Simulation summary

## β-Si3N4, V_N–Mg_Si, 3-coordinate N site, mean N–Si bond length 1.74 Å, spin-only moments 1 μB (charge -2) and 0 μB (charge -3)
HISS + one-dimensional multiphonon theory with HSE06 coupling results
remark: the pair isn't bound at some charges; other routes probably dominate; the repulsion is overstated; such values missed their lab check badly, and real capture can be far faster
direct multiphonon capture cross-section at 300 K (electron capture at charge -2): 1.8e-22 cm²

## monoclinic HfO2 (P21/c), V_O–Zr_Hf, O site with Hf coordination number 4 and average bond distance 2.20 Å, supercell moment 1 μB for charge +1, 0 μB for charge 0, metastable atomic arrangement for charge +1
HSE06 + one-dimensional multiphonon theory results
remark: other routes probably dominate; such values missed their lab check badly, and real capture can be far faster
direct multiphonon capture cross-section at 300 K (electron capture at charge +1): 3.4e-17 cm²
direct multiphonon capture cross-section at 150 K (electron capture at charge +1): 1.3e-17 cm²
direct multiphonon capture cross-section at 450 K (electron capture at charge +1): 1e-16 cm²
direct multiphonon capture coefficient at 300 K (electron capture at charge +1): 3.2e-10 cm³/s
activation energy of the capture cross-section near 300 K (electron capture at charge +1): 0.06 eV

## diamond cubic Si (Fd-3m), Pd_Si, total magnetization (μB): 0 for q = +2, 1 for q = +1
DD-r2SCAN + one-dimensional multiphonon theory with HSE06 coupling results
remark: such values missed their lab check badly, and real capture can be far faster
direct multiphonon capture cross-section at 300 K (hole capture at charge +1): 2.1e-16 cm²

## wurtzite GaN (P63mc), Na on Ga's site, net spin 1 μB at charge -1 and 0 μB at charge -2
r2SCAN + one-dimensional multiphonon theory with HSE06 coupling results
remark: other routes probably dominate; such values missed their lab check badly, and real capture can be far faster
direct multiphonon capture cross-section at 300 K (electron capture at charge -1): 1.5e-24 cm²